Calculated properties

Cs2TeCl4Br2 (I4/mmm), (100) surface, 7.5 Å film
functional: DFT-HSE06
surface formation energy: 0.07 J/m²

Mg-La-Zn compound Mg8LaZn4 (I4/mmm), Al(Zn) center (site 1 of 2), on 1 of 16 sublattice sites
functional: DFT-PBEsol
remark: doubtful
N(E) within ~0.4 eV of E_F: 0.343 states/eV per atom

In3Se4 (C2/m)
functional: OFR2
N(E) within ~0.4 eV of E_F: 0.178 states/eV per atom

IrRhCo2Al4 (P4/mmm)
functional: DFT-PBEsol
N(E) within ~0.4 eV of E_F: 0.367 states/eV per atom
DOS spin polarization near E_F: 7.67 %
largest atomic spin magnetic moment: 0.293 Bohr magnetons
mixing enthalpy with respect to P4/mmm RhCoAl2 and P4/mmm IrCoAl2: 2.532 meV atom⁻¹

BaIn2Te4 (barium indium telluride) (P4/nbm), (101) facet, 13.6 Å thick film
functional: DFT-r2SCAN
EA: 4.09 eV

SrPtAs (strontium platinum arsenide) (I4_1md), K(Sr) center, on 1 of 10 sublattice sites
functional: DFT-r2SCAN
a-axis lattice constant: 4.332 Å
c lattice constant: 14.86 Å
mean dopant–neighbour distance over the 12 closest atoms: 3.332 Å
relative change in volume per atom: 0.239 %

Cd1 Ge1 Na2 O4 (I-4)
functional: MACE-MPA-0 (machine-learned potential)
formation energy per atom: -1.74 eV atom⁻¹

Y-Ir compound YIr3 (C2/m), (100) facet, 12.9 Å thick film
functional: DFT-r2SCAN
surface formation energy: 2.11 J/m²

As1 Co1 P1 (P2_1/c)
functional: TPSS
photon energy at which the absorption coefficient reaches 10 μm⁻¹: 1.017 eV
power reflection coefficient at 589 nm: 51.18 %
RI at 589 nm: 5.442
extinction coefficient at 589 nm: 1.758
RI at 193 nm: 1.515
extinction coefficient at 193 nm: 2.648

BeLa3AlS7 (beryllium lanthanum aluminum sulfide) (P6_3), Bi(S) center (site 1 of 3), on 1 of 28 sublattice sites
functional: OFR2
net magnetic moment of the simulation cell (spin only): 1 Bohr magnetons
largest atomic spin magnetic moment: 0.321 Bohr magnetons

Nb2 S4 Se2 W1, nanosheet
functional: DFT-HSE06
remark: doubtful
E_vac − E_F: 6.24 eV

CeIr2B2C (I4/mmm)
functional: DFT-r2SCAN
remark: doubtful
N(E) within ~0.4 eV of E_F: 0.910 states/eV per atom

ordered Ba2Zn0.25Hg0.75O3 (P1)
functional: MACE-MPA-0 (machine-learned potential)
formation energy per atom: -2.01 eV atom⁻¹

Cr-Al compound CrAl7 (Fm-3m), neutral V(Cr) center, Al-rich limit, 32-atom supercell
functional: rev-vdW-DF2
remark: doubtful: it includes the strain energy of another functional's geometry
E_form: 0.12 eV

Hf-Ni-Cu-Au compound Hf8Ni6CuAu (Cm)
functional: HSE12s
N(E) within ~0.4 eV of E_F: 0.539 states/eV per atom

Cd3S2Te (Imm2), (100) surface, 8.5 Å film
functional: PBEsol+D3(BJ)
remark: doubtful: it includes the strain energy of another functional's geometry
surface formation energy: 0.60 J/m²